{"formula": "thermal ALD of Co on Co(0001) from Co(tmeda)Cl2, then Si2H6", "case": "doses: 10 Pa for 2 s then 100 Pa for 10 s, with 5 s purges, tmeda: tetramethylethylenediamine", "xc": "a mean-field microkinetic model on RPBE//rev-vdW-DF2 (worse than guessing on published processes)", "remark": "this model missed its lab check; the model has no sink for the precursor's carbon, so any that stays limits growth; some by-products' volatility is assumed; saturation is unsure, as dense layers rebuild the surface; self-limited growth, with solid CoSi favoured", "net Co deposition per ALD cycle at 300 °C [atoms/nm²]": 0.60}
{"formula": "the gas-phase dissociative ionization e⁻ + WCl5(NiPr2) → WCl5 + NiPr2⁺ (rearranged) + 2 e⁻", "xc": "PBE0-D3(BJ)//ωB97X-D3(BJ)", "remark": "not checked against measurements", "thermodynamic threshold energy at 0 K [eV]": 6.48}
{"formula": "Pd diffusion along the Σ11 (113)[1-10] symmetric tilt grain boundary in fcc Ir", "xc": "RPBE", "remark": "the same calculation in r2SCAN missed its lab check", "energy of substitutional Pd above the most favourable Pd configuration there [eV]": 0.00, "energy of the Pd–vacancy pair on the Ir lattice sites above the Pd ground-state configuration there [eV]": 1.18}
{"formula": "rutile titanium dioxide", "case": "substitutional Hg on the Ti site (Hg_Ti), net spin 1 μB at charge -1 and 0 μB at charge -2", "xc": "HSE06", "remark": "one charge is never the lowest (negative U); depends on the cell's size", "(-1/-2) thermodynamic transition level above the valence band edge [eV]": 0.74, "(-1/-2) thermodynamic transition level below the conduction band edge [eV]": 2.68}